{"formula": "amorphous InGaZnO4 with a low mass density of 5.24 g cm⁻³", "case": "O atom (bonded to 3 In and 1 Ga; 3.23 Å from the defect) at an O vacancy holding one H (charge -1; as H on metal; the missing O was bonded to 2 Ga and 1 Zn; nearest metals Zn at 1.5 Å, Ga at 1.7 Å, Ga at 2.1 Å, In at 3.3 Å and In at 3.8 Å)", "xc": "DFT (r2SCAN)", "remark": "not checked against measurements; a learned potential made the glass; metals trap two of the electrons, and in HSE06 such forms are almost never as stable as charge +1; without the cell's charged background, about 0.2 eV higher per unit of positive charge; with the core hole its sign may differ", "initial-state O 1s binding-energy shift (relative to its element's mean in the defect-free film) [eV]": -0.06, "initial-state O 1s binding-energy shift (relative to the same atom without the defect) [eV]": -0.03}